[scalar-relativistic LDA] Cu–Zr pair (neutral atoms, isolated), energies in the center-of-mass system, collision at zero impact parameter, lowest state found (remark: not checked against measurements): distance of closest approach (at 1000 eV) = 0.602 Å, distance of closest approach (at 3000 eV) = 0.4223 Å
[scalar-relativistic MP2] an isolated pair of neutral Kr and Sr atoms, lowest electronic state found, head-on collision, by centre-of-mass energy (remark: not checked against measurements; less sure, as one determinant describes the pair poorly): distance of closest approach (at 100 eV) = 1.195 Å
[scalar-relativistic r²SCAN] an isolated pair of neutral Rb atoms, lowest electronic state found, head-on collision, by centre-of-mass energy (remark: not checked against measurements): distance of closest approach (at 1 eV) = 2.705 Å, distance of closest approach (at 3 eV) = 2.321 Å, distance of closest approach (at 10 eV) = 1.924 Å, distance of closest approach (at 30 eV) = 1.571 Å, distance of closest approach (at 100 eV) = 1.196 Å, distance of closest approach (at 300 eV) = 0.893 Å
[scalar-relativistic Hartree-Fock] In–Lu pair (neutral atoms, isolated), energies in the center-of-mass system, collision at zero impact parameter, lowest state found (remark: not checked against measurements): distance of closest approach (at 1 eV) = 2.353 Å, distance of closest approach (at 3 eV) = 2.169 Å, distance of closest approach (at 10 eV) = 1.865 Å, distance of closest approach (at 30 eV) = 1.552 Å, distance of closest approach (at 100 eV) = 1.230 Å, distance of closest approach (at 300 eV) = 0.968 Å
[scalar-relativistic CCSD(T)] an isolated pair of neutral Si and Sn atoms, lowest electronic state found, head-on collision, by centre-of-mass energy (remark: not checked against measurements): distance of closest approach (at 1 eV) = 1.846 Å, distance of closest approach (at 3 eV) = 1.743 Å, distance of closest approach (at 10 eV) = 1.552 Å, distance of closest approach (at 30 eV) = 1.307 Å, distance of closest approach (at 100 eV) = 1.021 Å, distance of closest approach (at 300 eV) = 0.791 Å
[scalar-relativistic CCSD(T)] an isolated pair of neutral Ne and Ti atoms, lowest electronic state found, head-on collision, by centre-of-mass energy (remark: not checked against measurements): distance of closest approach (at 1 eV) = 1.953 Å, distance of closest approach (at 3 eV) = 1.643 Å, distance of closest approach (at 10 eV) = 1.364 Å, distance of closest approach (at 30 eV) = 1.109 Å, distance of closest approach (at 100 eV) = 0.810 Å, distance of closest approach (at 300 eV) = 0.589 Å
[scalar-relativistic r²SCAN] As–Pd pair (neutral atoms, isolated), energies in the center-of-mass system, collision at zero impact parameter, lowest state found (remark: not checked against measurements): distance of closest approach (at 1000 eV) = 0.633 Å, distance of closest approach (at 3000 eV) = 0.4578 Å
[scalar-relativistic MP2] an isolated pair of neutral Ag atoms, lowest electronic state found, head-on collision, by centre-of-mass energy (remark: not checked against measurements): distance of closest approach (at 1 eV) = 1.964 Å, distance of closest approach (at 3 eV) = 1.871 Å, distance of closest approach (at 10 eV) = 1.694 Å, distance of closest approach (at 30 eV) = 1.478 Å, distance of closest approach (at 100 eV) = 1.206 Å
[scalar-relativistic ωB97M-V] an isolated pair of neutral Ar and Pb atoms, lowest electronic state found, head-on collision, by centre-of-mass energy (remark: not checked against measurements): distance of closest approach (at 300 eV) = 0.882 Å, distance of closest approach (at 1000 eV) = 0.634 Å, distance of closest approach (at 3000 eV) = 0.4426 Å
[scalar-relativistic MP2] Se–Tl pair (neutral atoms, isolated), energies in the center-of-mass system, collision at zero impact parameter, lowest state found (remark: not checked against measurements): distance of closest approach (at 300 eV) = 0.948 Å, distance of closest approach (at 1000 eV) = 0.703 Å, distance of closest approach (at 3000 eV) = 0.514 Å
[scalar-relativistic r²SCAN] Hf–Ir pair (neutral atoms, isolated), energies in the center-of-mass system, collision at zero impact parameter, lowest state found (remark: not checked against measurements; lacks spin-orbit coupling, which matters here): distance of closest approach (at 1 eV) = 1.683 Å, distance of closest approach (at 3 eV) = 1.647 Å, distance of closest approach (at 10 eV) = 1.552 Å, distance of closest approach (at 30 eV) = 1.405 Å, distance of closest approach (at 100 eV) = 1.192 Å
[scalar-relativistic PBE0] B–Ca pair (neutral atoms, isolated), energies in the center-of-mass system, collision at zero impact parameter, lowest state found (remark: not checked against measurements): distance of closest approach (at 1 eV) = 1.748 Å, distance of closest approach (at 3 eV) = 1.568 Å, distance of closest approach (at 10 eV) = 1.230 Å, distance of closest approach (at 30 eV) = 0.969 Å, distance of closest approach (at 100 eV) = 0.724 Å, distance of closest approach (at 300 eV) = 0.4935 Å
[scalar-relativistic ωB97M-V] Ca–Cu pair (neutral atoms, isolated), energies in the center-of-mass system, collision at zero impact parameter, lowest state found (remark: not checked against measurements): distance of closest approach (at 1000 eV) = 0.512 Å, distance of closest approach (at 3000 eV) = 0.3437 Å
[scalar-relativistic PBE0] Rb–Tl pair (neutral atoms, isolated), energies in the center-of-mass system, collision at zero impact parameter, lowest state found (remark: not checked against measurements; lacks spin-orbit coupling, which matters here): distance of closest approach (at 1 eV) = 2.533 Å, distance of closest approach (at 3 eV) = 2.248 Å, distance of closest approach (at 10 eV) = 1.894 Å, distance of closest approach (at 30 eV) = 1.569 Å, distance of closest approach (at 100 eV) = 1.239 Å
[scalar-relativistic PBE0] Ta–Au pair (neutral atoms, isolated), energies in the center-of-mass system, collision at zero impact parameter, lowest state found (remark: not checked against measurements; lacks spin-orbit coupling, which matters here): distance of closest approach (at 1 eV) = 1.968 Å, distance of closest approach (at 3 eV) = 1.881 Å, distance of closest approach (at 10 eV) = 1.707 Å, distance of closest approach (at 30 eV) = 1.492 Å, distance of closest approach (at 100 eV) = 1.235 Å, distance of closest approach (at 300 eV) = 1.003 Å
[scalar-relativistic PBE0] N–Ni pair (neutral atoms, isolated), energies in the center-of-mass system, collision at zero impact parameter, lowest state found (remark: not checked against measurements): distance of closest approach (at 1 eV) = 1.269 Å, distance of closest approach (at 3 eV) = 1.208 Å, distance of closest approach (at 10 eV) = 1.084 Å, distance of closest approach (at 30 eV) = 0.916 Å, distance of closest approach (at 100 eV) = 0.709 Å, distance of closest approach (at 300 eV) = 0.538 Å
[scalar-relativistic Hartree-Fock] S–Sb pair (neutral atoms, isolated), energies in the center-of-mass system, collision at zero impact parameter, lowest state found (remark: not checked against measurements): distance of closest approach (at 1 eV) = 1.885 Å, distance of closest approach (at 3 eV) = 1.789 Å, distance of closest approach (at 10 eV) = 1.612 Å, distance of closest approach (at 30 eV) = 1.387 Å, distance of closest approach (at 100 eV) = 1.084 Å, distance of closest approach (at 300 eV) = 0.819 Å
[scalar-relativistic MP2] Ti–Zr pair (neutral atoms, isolated), energies in the center-of-mass system, collision at zero impact parameter, lowest state found (remark: not checked against measurements; less sure, as one determinant describes the pair poorly; far from CCSD(T), as second order isn't enough): distance of closest approach (at 1 eV) = 1.597 Å, distance of closest approach (at 3 eV) = 1.546 Å
[scalar-relativistic r²SCAN] He–Mg pair (neutral atoms, isolated), energies in the center-of-mass system, collision at zero impact parameter, lowest state found (remark: not checked against measurements): distance of closest approach (at 1000 eV) = 0.1528 Å, distance of closest approach (at 3000 eV) = 0.0742 Å
[scalar-relativistic CCSD(T)] Tc–Sn pair (neutral atoms, isolated), energies in the center-of-mass system, collision at zero impact parameter, lowest state found (remark: not checked against measurements; less sure, as one determinant describes the pair poorly): distance of closest approach (at 1 eV) = 2.008 Å, distance of closest approach (at 3 eV) = 1.914 Å
[scalar-relativistic MP2] Ne–As pair (neutral atoms, isolated), energies in the center-of-mass system, collision at zero impact parameter, lowest state found (remark: not checked against measurements): distance of closest approach (at 1000 eV) = 0.4351 Å, distance of closest approach (at 3000 eV) = 0.2854 Å
[scalar-relativistic ωB97M-V] an isolated pair of neutral H and Xe atoms, lowest electronic state found, head-on collision, by centre-of-mass energy (remark: not checked against measurements): distance of closest approach (at 1000 eV) = 0.2115 Å, distance of closest approach (at 3000 eV) = 0.1126 Å
[scalar-relativistic Hartree-Fock] Lu–Bi pair (neutral atoms, isolated), energies in the center-of-mass system, collision at zero impact parameter, lowest state found (remark: not checked against measurements): distance of closest approach (at 300 eV) = 1.032 Å, distance of closest approach (at 1000 eV) = 0.781 Å, distance of closest approach (at 3000 eV) = 0.589 Å
[scalar-relativistic ωB97M-V] O–Ni pair (neutral atoms, isolated), energies in the center-of-mass system, collision at zero impact parameter, lowest state found (remark: not checked against measurements): distance of closest approach (at 1 eV) = 1.258 Å, distance of closest approach (at 3 eV) = 1.211 Å, distance of closest approach (at 10 eV) = 1.105 Å, distance of closest approach (at 30 eV) = 0.949 Å, distance of closest approach (at 100 eV) = 0.736 Å, distance of closest approach (at 300 eV) = 0.552 Å